Calculated properties

With CCSD(T)//ωB97X-D3(BJ), we obtain for gaseous PCl2(OtBu) (name: (tert-butoxy)dichlorophosphine) (remark: not checked against measurements) a vertical IP of 9.76 eV, an AIE of 8.85 eV, an adiabatic EA of 0.92 eV and an anion VDE of 3.19 eV.